Computed values

[r2SCAN+rVV10] TiO2:Y,F (rutile, 2 Y_Ti + 2 F_O in 8 f.u.), minimum-energy configuration among those examined, no residual stress, sp. gr. P1, rutile parent-cell axes (a ≤ b) (remark: not checked against measurements; the rutile cell is partly reconstructed; undoped rutile TiO2 comes out much too soft; includes local shifts around the defects): average polar shift of Ti in the a direction = 0.002 Å, b component of the average Ti polar displacement = 0.038 Å, mean Ti polar displacement ⟨u_c⟩ = 0.006 Å, P_ion (formal charges) = 7.1 μC/cm2
[r2SCAN+rVV10] Zn-alloyed SrTiO3 perovskite with 1 Zn on the Sr sublattice per 4 formula units, stress-free, space group Pm, pseudocubic axes a ≤ b ≤ c (remark: not checked against measurements; omits the quantum motion that keeps real SrTiO3 non-polar; includes local shifts around the defects): average polar shift of Ti in the a direction = 0.067 Å, b component of the average Ti polar displacement = 0.000 Å, mean Ti polar displacement ⟨u_c⟩ = 0.206 Å
[PBEsol] perovskite BaTiO3, (110) film at 0% biaxial strain, space group R3m, pseudocubic axes a ≤ b (remark: not checked against measurements): average polar shift of Ti in the a direction = 0.103 Å, b component of the average Ti polar displacement = 0.103 Å, mean Ti polar displacement ⟨u_c⟩ = 0.101 Å
[r2SCAN+rVV10] TiO2/SiO2 superlattice (rutile phase, (001) stacking), cation planes per layer: 3/3, stress: zero, SG Amm2, axes: ideal rutile with a ≤ b (remark: not checked against measurements; undoped rutile TiO2 comes out much too soft): average polar shift of Ti in the a direction = 0.108 Å, b component of the average Ti polar displacement = 0.108 Å, mean Ti polar displacement ⟨u_c⟩ = 0.000 Å
[PBEsol] rutile TiO2 with 1 Nd for Ti and 1 Ta for Ti in 8 formula units, lowest arrangement found, stress-free, space group P1, the ideal rutile cell's axes a ≤ b (remark: not checked against measurements; functionals give different forms of the rutile cell; undoped rutile TiO2 comes out much too soft; includes local shifts around the defects): average polar shift of Ti in the a direction = 0.090 Å, b component of the average Ti polar displacement = 0.097 Å, mean Ti polar displacement ⟨u_c⟩ = 0.039 Å
[PBEsol] rutile cell of 8 TiO2 formula units with 2 Ti replaced with Ba and 2 O atoms removed, lowest arrangement found, stress-free, space group Ima2, the ideal rutile cell's axes a ≤ b (remark: not checked against measurements; the rutile cell is probably only metastable; the rutile cell is partly reconstructed; functionals give different space groups; undoped rutile TiO2 comes out much too soft; includes local shifts around the defects): average polar shift of Ti in the a direction = 0.000 Å, b component of the average Ti polar displacement = 0.000 Å, mean Ti polar displacement ⟨u_c⟩ = 0.143 Å, P_ion (formal charges) = 17.2 μC/cm2
[PBEsol] Ba-alloyed SrTiO3 perovskite with 4 Ba on the Sr sublattice per 8 formula units, Cc structure, single quasi-random supercell, no applied stress, pseudo-cubic axes a, b, c from shortest to longest (remark: not checked against measurements; omits the quantum motion that keeps real SrTiO3 non-polar; includes local shifts around the defects): average polar shift of Ti in the a direction = 0.071 Å, b component of the average Ti polar displacement = 0.071 Å, mean Ti polar displacement ⟨u_c⟩ = 0.087 Å
[PBEsol] (111) superlattice composed of the perovskites SrTiO3 and LaScO3, 1 and 1 cation planes in turn, stress-free, space group Pc, pseudocubic axes a ≤ b ≤ c (remark: not checked against measurements; omits the quantum motion that keeps real SrTiO3 non-polar): average polar shift of Ti in the a direction = 0.012 Å, b component of the average Ti polar displacement = 0.006 Å, mean Ti polar displacement ⟨u_c⟩ = 0.006 Å
[r2SCAN+rVV10] Mg-doped rutile TiO2 with 1 Mg replacing Ti and 1 O vacancy per 8 formula units, most energetically favorable configuration examined, (101) film epitaxially constrained to the MoO2 lattice, symmetry P1, ideal rutile parent-cell axes (remark: not checked against measurements; for one orientation of the dopants; undoped rutile TiO2 comes out much too soft; includes local shifts around the defects): average polar shift of Ti in the a direction = 0.007 Å, b component of the average Ti polar displacement = 0.017 Å, mean Ti polar displacement ⟨u_c⟩ = 0.076 Å
[PBEsol] La/Al co-doped SrTiO3 perovskite (1 La replacing Sr and 1 Al replacing Ti per 4 f.u.), configuration: lowest energy found, film orientation: (001), biaxial strain: +3%, space group: P1, axes: pseudocubic with a ≤ b (remark: not checked against measurements; for one orientation of the dopants; omits the quantum motion that keeps real SrTiO3 non-polar; includes local shifts around the defects): average polar shift of Ti in the a direction = 0.083 Å, b component of the average Ti polar displacement = 0.101 Å, mean Ti polar displacement ⟨u_c⟩ = 0.004 Å
[PBEsol] Zr-alloyed SrTiO3 perovskite with 5 Zr on the Ti sublattice per 8 formula units, one SQS realization, zero-stress geometry, s.g. P1, a ≤ b ≤ c in pseudocubic notation (remark: not checked against measurements; omits the quantum motion that keeps real SrTiO3 non-polar; includes local shifts around the defects): average polar shift of Ti in the a direction = 0.092 Å, b component of the average Ti polar displacement = 0.004 Å, mean Ti polar displacement ⟨u_c⟩ = 0.087 Å
[PBEsol] Ca-alloyed BaTiO3 perovskite with 1 Ca on the Ba sublattice per 8 formula units, stress-free, space group Cm, pseudocubic axes a ≤ b ≤ c (remark: not checked against measurements; functionals give different space groups; includes local shifts around the defects): average polar shift of Ti in the a direction = 0.073 Å, b component of the average Ti polar displacement = 0.073 Å, mean Ti polar displacement ⟨u_c⟩ = 0.143 Å